atomic N adsorbed on Ge(100)-(2×1), with one SH and one H on each dimer, and every SH on the same side of the row, coverage 0.78 per nm² | r2SCAN+rVV10 (remark: at best metastable, as a reacted form is lower in r2SCAN+rVV10; a bond of the surface opens) | length of the shortest adsorbate-to-surface N-Ge bond: 1.81 Å